MgHgSn₂P₄ in I4̄, no. 82, lithium at the magnesium position by r²SCAN+rVV10 with HSE06 band edges → (0/-1) charge transition level above the VBM 0.03 eV, (0/-1) charge transition level below the CBM 1.32 eV
Sc3Ru3Ge2B in P-62m, (11-20) surface, ending in Ru over 2 Sc and Ge2B by DFT-r2SCAN → electron work function 4.14 eV
Sr₂P₂S₆ in P2₁/c, no. 14, fluorine at the sulfur position, 4e site at (0.09, 0.2, 0.94), most favorable growth conditions for the defect by r²SCAN with HSE06 band edges (remark: further charges may be stable) → E_f(q = +1, EF = E_VBM) -0.47 eV, E_f(q = -1, EF = E_VBM) 3.48 eV
α-quartz silica, complex of carbon at the oxygen position and nitrogen at the oxygen position by DFT-HSE06 (remark: C_O–N_O(+3) may not be converged; the host may rearrange around C_O–N_O(+3)) → metastable (+3/+2) charge transition level above the VBM 1.86 eV, metastable (+3/+2) charge transition level below the CBM 5.92 eV
orthorhombic potassium niobate, (100) surface plane, outermost layer half a plane of KO, subsurface NbO₂ by DFT-r2SCAN → surface energy 0.99 J m⁻²
Nd₂Ta₂O₇Cl₂ in C2/m, no. 12, (100) surface plane, outermost layer Cl (out of OCl), subsurface Nd, O (out of OCl) and O, from the bulk band edges by DFT-r2SCAN (remark: 4f levels left out) → ionisation energy 8.10 eV
Ca₄AsPO in I4mm, no. 107, self-trapped hole (STH) by DFT-r2SCAN (remark: no self-trapped carrier was found) → self-trapping energy 0.00 eV
HfSiO4 in I41/amd, N on O's site next to Ti on Hf's site by DFT-HSE06 (remark: N_O–Ti_Hf(+4) may not be converged; the host may rearrange around N_O–Ti_Hf(+4)) → pair binding energy for (N_O-Ti_Hf)⁺⁴ from N_O⁺⁴ + Ti_Hf⁰ (positive if bound) 1.09 eV
GdYTi2O7 in Fd-3m, random alloy by DFT-r2SCAN → heat of mixing 0.1 meV atom⁻¹, symmetric Margules parameter W 0.002 eV per shared site, spin magnetisation per atom 0.00 μ_B/atom, crystallographic density Dx 5.79 g/cm³, volume expansion relative to Vegard's rule 0.0 %
Fe₇(PO₄)₆ in P1̄, no. 2, (011̄) surface plane, outermost layer O (out of FeO), subsurface half a plane of O, Fe (out of FeO) and PO₂ by r²SCAN+U → mean in-plane tensile surface stress 3.4 N/m
Sr2CrN3 in P-1, P on N's site, site 2i at 0.13 0.35 0.74 by r²SCAN with HSE06 band edges → PL FWHM (300 K, hole capture, initial charge -1) 0.37 eV
Ag2GeS3 in Cmc21, (100) surface, ending in AgS over GeS by DFT-r2SCAN → mean in-plane tensile surface stress -0.1 N/m
CsBrF in I4/mmm, no. 139, (101) surface plane, outermost layer Cs, subsurface F by r²SCAN+rVV10 → calculated surface band gap 2.58 eV
manganese antimonate (MnSb₂O₆) in P3̄1m, no. 162, (101̄2) surface plane, outermost layer O, subsurface Sb by r²SCAN+U → sphere-integrated magnetic moment of the topmost manganese atoms 4.15 Bohr magnetons
Yb₂MgSi₂ in P4/mbm, no. 127, (100) surface plane, outermost layer Si, subsurface Yb by DFT-r2SCAN → electron work function 3.72 eV
barium monoferrite (BaFe₂O₄) in Cmc2₁, no. 36 by r²SCAN+U → energy above the hull (EAH) 0.0 meV atom⁻¹, crystallographic density Dx 4.77 g/cm³; vs lab value: density 4.806 g/cm³ (orthorhombic, X-ray density, XRD Rietveld refinement)
cubic yttrium oxide in Ia3̄, no. 206, complex of calcium at the yttrium position and calcium at the yttrium position by DFT-HSE06 (remark: the host may rearrange around Ca_Y–Ca_Y(+1); the host may rearrange around Ca_Y(+1)) → pair binding energy for Fermi level at the host's own trapped hole's level (positive if bound) 0.45 eV
HgZn₃Se₄ in Pmn2₁, no. 31, lithium at the zinc position, 4b lattice site, (x, y, z) = (0.25, 0.34, 0.49), growth limit where this defect forms most easily by r²SCAN+rVV10 with HSE06 band edges → E_f(q = +1, EF = E_VBM) 1.22 eV, E_f(q = 0, EF = E_VBM) 0.85 eV, E_f(q = -1, EF = E_VBM) 0.91 eV
Gd₄Hf₃O₁₂ in P1̄, no. 2, (12̄0) surface plane, outermost layer O, subsurface O, O and O by DFT-r2SCAN → surface energy 1.07 J m⁻²
Cu₂HgSiTe₂S₂ in C2, no. 5, nitrogen at the tellurium position by r²SCAN with HSE06 band edges → (0/-1) charge transition level above the VBM 0.02 eV, (0/-1) charge transition level below the CBM 0.99 eV
BaLa₂Te₄ in Cmcm, no. 63, (001) surface plane, outermost layer Te, subsurface La and, on the other side, outermost layer BaTe, subsurface Te by r²SCAN+rVV10 → γ_avg 0.49 J m⁻², E − E_VBM of occupied surface states 0.21 eV, mean tensile surface stress averaged over in-plane directions -0.3 N/m
monoclinic HfO2 in P21/c, O vacancy, site 4e at 0.43 0.17 0.66 by DFT-HSE06 (remark: further charges may be stable) → ZPL energy for hole capture by the +1 charge state 3.70 eV, Franck–Condon shift for hole capture at charge +1 1.30 eV, ⟨ħω⟩ (h⁺ capture, initial q = +1) 49 meV, HR factor S, lower limit (h⁺ capture, charge state +1) 26.5, classical energy barrier for hole capture by multiphonon emission at charge +1 1.10 eV, emission peak energy for radiative hole capture in charge state +1 2.39 eV
zinc-blende InP in F-43m, C on P's site next to a vacancy of P by DFT-HSE06 (remark: at or just beyond a band edge in HSE06) → (0/-2) charge transition level above the VBM 1.41 eV, (0/-2) charge transition level below the CBM -0.06 eV
Cd₄TeSe₂S in I4̄2m, no. 121, vanadium at the cadmium position by r²SCAN+rVV10 with HSE06 band edges → PL FWHM (300 K, hole capture, initial charge 0) 0.32 eV